Relaxed structures from a DFT study of Sc on Ga's site in Ga3AlAs4 (P-43m)

They can include metastable forms and reference structures, such as a clean host or a free molecule. Learned potentials proposed many of the starting structures, and made any amorphous part.

A periodic cell (Al6As24Ga17Sc, charge -1, net moment 1 μB), relaxed in DD-RSH-CAM:
48
Lattice="-5.6712 -5.6712 5.6712 -5.6712 5.6712 5.6712 -5.6712 0 -11.3425" pbc="T T T"
As -9.945 -1.438 -7.06
As -7.137 1.327 -7.01
Ga -8.487 -2.866 -5.679
Ga -8.528 2.809 -5.663
Al -5.672 -0.033 -5.64
As -9.889 -4.326 -4.316
As -4.244 1.403 -4.264
As -12.746 4.255 -4.254
As -7.081 -1.447 -4.235
As -9.938 1.407 -4.244
Sc -11.35 -2.816 -2.818
Ga -5.671 -2.838 -2.802
Ga -8.468 0.026 -2.828
Ga -2.834 -0.01 -2.837
Ga -11.342 2.822 -2.834
As -4.258 -1.403 -1.402
As -12.745 1.405 -1.424
As -7.051 1.444 -1.415
As -9.933 4.256 -1.419
As -9.848 -1.332 -1.33
Ga -8.477 -2.83 0.022
Al -11.324 0.035 0.027
Al -5.663 0.008 0.005
Ga -8.508 2.846 -0.01
As -12.735 -1.436 1.388
As -7.065 -1.397 1.434
As -9.921 1.445 1.438
As -4.239 1.403 1.411
As -7.082 4.266 1.404
Ga -11.32 -2.827 2.81
Ga -14.161 -0.031 2.809
Ga -8.505 0.004 2.836
Ga -5.666 2.834 2.802
Ga -5.687 -2.829 2.861
Ga -2.853 -0.036 2.855
As -9.945 -1.396 4.243
As -7.087 1.445 4.232
As -4.255 4.23 4.234
As -7.091 -4.271 4.261
As -12.769 1.401 4.257
Ga -8.526 -2.83 5.643
Al -5.683 0.035 5.643
Al -5.663 5.643 5.644
Al -11.35 0.008 5.668
Ga -8.501 2.848 5.676
As -7.151 -1.338 6.999
As -9.955 1.443 7.084
Ga -8.536 0.024 8.491

A periodic cell (Al6As24Ga17Sc, charge +2), relaxed in DD-RSH-CAM with forces of up to 0.14 eV/Å left:
48
Lattice="-5.6712 -5.6712 5.6712 -5.6712 5.6712 5.6712 -5.6712 0 -11.3425" pbc="T T T"
As -7.215 1.226 -6.948
Ga -8.616 -2.829 -5.611
Al -5.699 -0.055 -5.589
Ga -8.601 2.75 -5.592
As -10.59 -3.632 -4.252
As -4.257 1.375 -4.255
As -12.684 4.256 -4.285
As -7.098 -1.501 -4.209
As -9.974 1.354 -4.169
Ga -2.846 -0.085 -2.893
Ga -14.124 -0.049 -2.855
Ga -8.433 0.003 -2.818
Ga -11.398 2.796 -2.803
Sc -11.858 -2.364 -2.319
As -7.061 -4.233 -1.375
As -15.556 -1.386 -1.363
As -4.233 -1.424 -1.389
As -7.032 1.42 -1.416
As -9.99 4.223 -1.386
As -9.78 -1.328 -1.283
As -12.788 1.374 -1.338
Al -5.64 0 0.008
Ga -8.47 2.803 -0.005
Ga -8.484 -2.858 0.085
Al -11.247 0.072 0.071
As -12.732 -1.444 1.335
As -7.006 -1.454 1.421
As -4.231 1.438 1.403
As -7.049 4.241 1.373
As -9.866 1.447 1.485
Ga -2.817 -0.032 2.742
Ga -11.323 -2.852 2.81
Ga -5.624 -2.903 2.816
Ga -8.427 -0.023 2.818
Ga -5.627 2.884 2.82
Ga -11.303 2.829 2.876
Ga -13.915 -0.285 3.104
As -7.105 -4.32 4.143
As -9.932 -1.393 4.184
As -4.214 -1.439 4.169
As -7.039 1.449 4.206
Ga -8.588 -2.934 5.485
Al -5.554 0.067 5.528
Ga -8.44 2.839 5.645
Al -5.691 -5.557 5.683
Al -11.298 -0.019 5.666
As -6.983 -1.518 6.705
As -9.826 1.369 7.047

A periodic cell (Al6As24Ga17Sc, charge -2), relaxed in DD-RSH-CAM:
48
Lattice="-5.6712 -5.6712 5.6712 -5.6712 5.6712 5.6712 -5.6712 0 -11.3425" pbc="T T T"
Ga -8.515 -0.024 -8.487
As -9.933 -1.436 -7.061
As -7.129 1.332 -6.995
Ga -8.485 -2.882 -5.684
Ga -8.533 2.796 -5.658
Al -5.665 -0.037 -5.632
As -9.911 -4.311 -4.323
As -4.244 1.405 -4.262
As -7.08 -1.459 -4.238
As -9.94 1.396 -4.239
As -12.74 4.254 -4.248
Sc -11.355 -2.809 -2.807
Ga -5.673 -2.843 -2.797
Ga -8.465 0.017 -2.822
Ga -2.835 -0.012 -2.838
Ga -11.342 2.805 -2.833
As -4.262 -1.395 -1.406
As -12.745 1.393 -1.426
As -7.053 1.451 -1.413
As -9.938 4.258 -1.425
As -9.85 -1.337 -1.316
Ga -8.473 -2.831 0.023
Al -11.322 0.042 0.037
Al -5.664 0.006 0.001
Ga -8.514 2.859 -0.011
As -12.745 -1.43 1.386
As -7.059 -1.392 1.437
As -9.912 1.447 1.442
As -4.238 1.399 1.406
As -7.082 4.27 1.409
Ga -11.327 -2.816 2.802
Ga -14.174 -0.013 2.803
Ga -8.505 -0.009 2.838
Ga -5.662 2.833 2.799
Ga -5.68 -2.82 2.866
As -9.955 -1.393 4.245
As -7.094 1.448 4.229
As -4.253 4.223 4.238
As -7.088 -4.272 4.257
As -12.771 1.391 4.26
Ga -8.526 -2.832 5.64
Al -5.68 0.042 5.628
Al -5.669 5.64 5.637
Al -11.35 0.006 5.674
Ga -8.496 2.864 5.673
As -7.139 -1.345 6.982
As -9.949 1.45 7.082
Ga -8.534 0.014 8.481

A periodic cell (Al6As24Ga17Sc, charge -4), relaxed in DD-RSH-CAM:
48
Lattice="-5.6712 -5.6712 5.6712 -5.6712 5.6712 5.6712 -5.6712 0 -11.3425" pbc="T T T"
As -7.064 -1.396 -9.925
As -9.935 -1.434 -7.052
As -7.176 1.358 -6.987
Al -11.324 -5.657 -5.672
Ga -8.437 -2.862 -5.717
Al -5.663 -0.011 -5.667
Ga -8.561 2.838 -5.649
As -9.882 -4.23 -4.324
As -7.055 -1.442 -4.26
As -9.945 1.394 -4.227
Sc -11.38 -2.808 -2.78
Ga -8.458 -0.002 -2.839
Ga -2.831 0.014 -2.849
Ga -11.335 2.826 -2.84
As -12.717 1.37 -1.466
As -4.254 -1.377 -1.408
As -7.052 1.467 -1.429
As -9.926 4.286 -1.444
As -9.797 -1.378 -1.336
Ga -8.423 -2.839 0.041
Al -11.297 0 -0.029
Al -5.661 0.041 -0.009
Ga -8.503 2.874 -0.026
As -9.915 -4.249 1.396
As -12.734 -1.415 1.361
As -7.039 -1.366 1.442
As -9.921 1.448 1.402
As -4.241 1.413 1.41
As -7.075 4.289 1.394
Ga -11.325 -2.804 2.796
Ga -14.166 0.009 2.772
Ga -8.494 0.044 2.825
Ga -5.67 2.845 2.799
Ga -5.671 -2.814 2.852
Ga -2.852 -0.029 2.853
Ga -11.32 2.838 2.858
As -7.081 -4.258 4.248
As -9.953 -1.369 4.215
As -12.751 1.402 4.242
As -7.067 1.449 4.249
As -4.271 4.255 4.246
Ga -8.553 -2.839 5.602
Al -11.336 0.031 5.662
Al -5.674 0.008 5.67
Ga -8.49 2.873 5.664
As -7.162 -1.384 6.976
As -9.941 1.464 7.074
Ga -8.524 -0.004 8.462

A periodic cell (Al6As24Ga17Sc, charge -3, net moment 1 μB), relaxed in DD-RSH-CAM:
48
Lattice="-5.6712 -5.6712 5.6712 -5.6712 5.6712 5.6712 -5.6712 0 -11.3425" pbc="T T T"
As -9.934 -1.44 -7.055
As -7.162 1.329 -6.983
Ga -8.467 -2.877 -5.693
Ga -8.549 2.808 -5.651
Al -5.664 -0.03 -5.642
As -9.896 -4.285 -4.323
As -4.248 1.409 -4.256
As -12.74 4.255 -4.251
As -7.07 -1.456 -4.246
As -9.945 1.391 -4.229
Sc -11.368 -2.81 -2.785
Ga -5.666 -2.844 -2.801
Ga -8.463 0.004 -2.828
Ga -2.838 -0.011 -2.838
Ga -11.342 2.808 -2.831
As -4.266 -1.391 -1.401
As -12.736 1.378 -1.439
As -7.057 1.452 -1.414
As -9.934 4.261 -1.427
As -9.817 -1.354 -1.314
Ga -8.452 -2.842 0.042
Al -11.314 0.018 0.01
Al -5.668 0.017 0.004
Ga -8.51 2.862 -0.011
As -12.746 -1.428 1.378
As -7.053 -1.384 1.447
As -9.92 1.443 1.426
As -4.244 1.402 1.413
As -7.08 4.275 1.408
Ga -11.333 -2.814 2.805
Ga -14.17 -0.009 2.797
Ga -8.502 0.015 2.836
Ga -5.668 2.835 2.806
Ga -5.674 -2.821 2.86
Ga -2.853 -0.035 2.852
As -7.09 -4.269 4.248
As -9.956 -1.384 4.229
As -7.082 1.442 4.245
As -4.263 4.235 4.247
As -12.763 1.394 4.26
Ga -8.544 -2.84 5.62
Al -11.346 0.01 5.671
Al -5.679 0.018 5.654
Ga -8.497 2.865 5.67
Al -5.668 5.658 5.652
As -7.162 -1.367 6.978
As -9.947 1.45 7.078
Ga -8.532 0 8.475
